| Formula | System | Theory | Remark | Bader charge of O (ground state) [e] |
|---|---|---|---|---|
| bare Rh(111) | O atom (in C3NiO3; bonded to C; O-C 1.14 Å) of the adsorbed product of the step Ni(CO)4 → Ni(CO)3* + CO*, coverage 1.01 per nm² | r2SCAN on r2SCAN+rVV10 geometries | the product may have lower forms | -1.11 |
| clean monoclinic HfO$_{2}$(-111) slab | surface O atom (bonded to W of the adsorbate; 2.7 Å above the adsorbate-free surface's top heavy atom) beside the adsorbed product of the step WF5* → WF4* + F* (earlier: WF6 dissociates at its bond to F), adsorbed at a surface density of 0.76 × 10¹⁴ per cm² | r2SCAN on r2SCAN+rVV10 geometries | the product may have lower forms | -0.78 |